Ir(acac)3* → Ir(CH3C(O)CC(CH3)O)(acac)2* + H* on NH-modified Ir(211) (NH coverage 5.5 nm⁻²), 1.82 nm² cell, acac: acetylacetonate; harmonic transition-state theory on r2SCAN+rVV10//rev-vdW-DF2 (remark: the same calculation in rev-vdW-DF2 missed its lab check on clean surfaces' barriers; the layer rearranges into a higher form than its reference, and a lower one may exist; the search may have missed a lower arrangement of the layer; may be too fast, as any rise to the separated fragments isn't counted); log10 of the forward rate coefficient in s⁻¹ at 200 °C 5.0; log10 of the forward rate coefficient in s⁻¹ at 300 °C 6.4; log10 of the forward rate coefficient in s⁻¹ at 400 °C 7.4
ZrF4 (amorphous), reaction Zr(NMe2)2* + 2 F* → Zr vacancy + ZrF2(NMe2)2(g) at a top Zr atom (originally bonded to 6 F), surface unit cell of 1.39 nm²; rev-vdW-DF2//r2SCAN+rVV10 (remark: not checked against measurements; a state may be metastable; one site of one small amorphous model); E_des of the etch product 2.75 eV